First-principles data

## BaB6 [Pm-3m]
DFT (PBEsol) results
speed of sound (longitudinal, polycrystalline): 8.698 km/s
S-wave velocity of the polycrystalline material: 5.542 km/s
Debye temperature derived from elastic moduli: 817.1 K
experiment: Debye temperature 824 K